Calculated properties

Compound; Space group; Method; Unit cell dimension a [Å]; Unit-cell parameter c [Å]; D_calc [g/cm3]; Average nearest-neighbor distance [Å]
Y3Sb2Te; #164; DFT (PBEsol); 4.325; 10.56; 6.188; 3.032